First-principles data

* Au₄HfSc(0 1 0) slab [C2/m, No. 12], film thickness 3.5 Å: r²SCAN+SOC (remark: doubtful: it includes the strain energy of another functional's geometry) surface energy 1.67 J/m²
* Ti2Co2NiSi4 [P-3m1], (11-20) surface, 3.8 Å film: HISS (remark: doubtful: it includes the strain energy of another functional's geometry) surface energy 1.93 J/m²
* Ga5P2Sb3 [Imm2], (100) surface, 6.2 Å film: PBEsol+D3(BJ) (remark: doubtful: it includes the strain energy of another functional's geometry) surface energy 0.94 J/m²
* AlNV₂(112̄0) slab [P6₃/mmc, No. 194], film thickness 4.3 Å: PBEsol surface energy 2.55 J/m²
* CoGe₂Zr₃(1 0 0) slab [Pnma, No. 62], film thickness 5.3 Å: MACE-MPA-0 (machine-learned potential) surface energy 1.67 J/m²
* IrZr(0 0 1) slab [Cmcm, No. 63], film thickness 4.3 Å: HISS (remark: doubtful: it includes the strain energy of another functional's geometry) surface energy 2.12 J/m²
* AuSn2Bi [R-3m], (11-20) surface, 8.5 Å film: rMS-RPBEl (remark: doubtful: it includes the strain energy of another functional's geometry) surface energy 0.44 J/m²
* BaBi₂Mn₂(1 0 1) slab [I4/mmm, No. 139], film thickness 4.3 Å: SevenNet-0 (machine-learned potential) (remark: not the ground state) surface energy 0.34 J/m²